First-principles data

(101) surface of α-cristobalite SiO₂ with 4.9 Q³ silanols/nm², band of the O-H stretch of OH bonded to Si (one mode per cell) at the reacting site after the step O-SiMe3* + SiCl4 → O-SiCl3* + SiMe3Cl (earlier: SiMe3(NMe2) binds at O-H and loses NMe2 as HNMe2), A_cell = 1.6 nm² by r²SCAN+rVV10 (remark: such values missed their lab check in r2SCAN+rVV10; the product may have lower forms) => vibrational frequency in the harmonic approximation 3838 cm^-1, Morse-estimated fundamental ν01 3652 cm^-1, harmonic frequency with H replaced by D 2795 cm^-1
NH₂/NH-terminated β-Si₃N₄(0001) (6.0 NH₂ nm⁻², 6.0 NH nm⁻²), band of the Mo-N stretch of N bonded to Mo and Si (mixed with the Si-N stretch of N bonded to Mo and Si; twist of NH2 bonded to two Si; one mode per cell) at the reacting site after the step N-MoF5* + NH3 → N-MoF4(NH2)* + HF (earlier: MoF6 binds at N-H and loses F as HF; one surface proton had also moved), A_cell = 1.5 nm² by r²SCAN+rVV10 (remark: such values missed their lab check in r2SCAN+rVV10; the product may have lower forms) => vibrational frequency in the harmonic approximation 1091 cm^-1
amorphous HfO₂ with a surface OH density of 6.7 nm⁻², band of the O-H stretch of hydrogen-bonded OH bonded to two Hf (one mode per cell) at the reacting site before the step O-H* + MoO2Cl2 → O-MoO2Cl* + HCl, A_cell = 1.2 nm² by r²SCAN+rVV10 (remark: such values missed their lab check in r2SCAN+rVV10; one small patch, and a learned potential made the glass) => vibrational frequency in the harmonic approximation 3528 cm^-1, harmonic frequency with H replaced by D 2570 cm^-1
OH-terminated α-Al₂O₃(0001) with 15.3 bridging OH nm⁻², band of the bend of CH bonded to two C and Ru (mixed with the C-C stretch of CH bonded to two C and Ru; umbrella of CH3 bonded to C; the highest in wavenumber of 5 such; 2 modes per cell) at the reacting site after the step O-H* + Ru(EtCp)2 → O-Ru(EtCp)* + EtCpH, A_cell = 1.4 nm² by DFT-PBEsol (remark: such values missed their lab check in r2SCAN+rVV10; the product may have lower forms) => intensity-weighted band centre (harmonic) 1341 cm^-1
Si0.5Ge0.5(100), with OH on each dimer's Si and H on its Ge, on alternate sides of the row, band of the bend of GeH bonded to three Si (2 modes per cell) at the reacting site before the step O-H* + HfCl4 → O-HfCl3* + HCl, 1.2 nm² cell by rev-vdW-DF2 (remark: one random arrangement of the alloy) => intensity-weighted band centre (harmonic) 536 cm^-1
Ru(0001) (clean), band of the skeletal bend at C bonded to O, two Ru and W (mixed with the Ru-O stretch of O bonded to C and Ru; one mode per cell) at the reacting site after the step W(CO)5* → W(CO)4* + CO* (earlier: W(CO)6 dissociates at its bond to CO), A_cell = 1.0 nm² by r²SCAN+rVV10 (remark: such values missed their lab check in r2SCAN+rVV10; the product may have lower forms) => vibrational frequency in the harmonic approximation 313 cm^-1
Si (001) (2×1 phase, H-capped elsewhere), band of the Si-Si stretch of SiH3 bonded to Si (mixed with the motion of the slab's own bonds; one mode per cell) at the reacting site after the step SiH3Cl(g) → SiH3* + Cl* (at the two atoms of one dimer (bare Si and bare Si)), A_cell = 2.4 nm² by rev-vdW-DF2 (remark: the product may have lower forms) => vibrational frequency in the harmonic approximation 460 cm^-1
bare a-InGaZnO₄, band of the rock of CH3 bonded to Al (the 2nd highest in wavenumber of 4 such; one mode per cell) at the reacting site before the step AlMe2* → AlMe* + Me* (earlier: AlMe3 monomer dissociates at its bond to Me), A_cell = 1.2 nm² by rev-vdW-DF2 (remark: such values missed their lab check in r2SCAN+rVV10; one small patch, and a learned potential made the glass) => vibrational frequency in the harmonic approximation 665 cm^-1